Within r2SCAN with HSE06 band edges, the a-ZrO2/HfRe interface (remark: a learned potential made the glass; doubtful) is found to have a Schottky barrier to the valence band of 4.22 eV.
Within r2SCAN with HSE06 band edges, the a-SiO2/ScY interface (remark: a learned potential made the glass; doubtful) is found to have a Schottky barrier to the valence band of 5.94 eV.
Within r2SCAN with HSE06 band edges, the a-Al2O3/AlY interface (remark: a learned potential made the glass; doubtful) is found to have a Schottky barrier to the valence band of 4.89 eV.
Within r2SCAN with HSE06 band edges, the a-HfO2/LuSn interface (remark: a learned potential made the glass; doubtful) is found to have a Schottky barrier to the valence band of 4.58 eV.
Cu3Au on amorphous HfO2 was studied in r2SCAN with HSE06 band edges (remark: a learned potential made the glass; doubtful), where its Schottky barrier to the valence band equals 3.65 eV.
an orthorhombic AuSn4(010) contact on orthorhombic BiF3(010) was studied in r2SCAN+rVV10 with HSE06 band edges (remark: this method failed a lab check: a barrier's change between two metals on one substrate), where its Schottky barrier to the valence band equals 4.66 eV.
Within r2SCAN with HSE06 band edges, Ir3Ru on amorphous Al2O3 (remark: a learned potential made the glass; doubtful) is found to have a Schottky barrier to the valence band of 3.37 eV.
a TiSi2(010) (Cmcm) contact on rhombohedral Bi2Se3(0001) was studied in r2SCAN+rVV10 with HSE06 band edges (remark: this method failed a lab check: a barrier's change between two metals on one substrate), where its Schottky barrier to the valence band equals 1.31 eV.
the a-SiO2/Al3Mo interface was studied in r2SCAN with HSE06 band edges (remark: a learned potential made the glass; doubtful), where its Schottky barrier to the valence band equals 5.29 eV.
Within r2SCAN+rVV10 with HSE06 band edges, an orthorhombic Co2Si(001) contact on cubic PbSe(110), coincidence cell 2 (remark: this method failed a lab check: a barrier's change between two metals on one substrate) is found to have a Schottky barrier to the valence band of 0.612 eV.
Ta3Si on amorphous HfO2 was studied in r2SCAN with HSE06 band edges (remark: a learned potential made the glass; doubtful), where its Schottky barrier to the valence band equals 4.06 eV.
Within r2SCAN with HSE06 band edges, the a-Al2O3/Ga3W interface (remark: a learned potential made the glass; doubtful) is found to have a Schottky barrier to the valence band of 4.34 eV.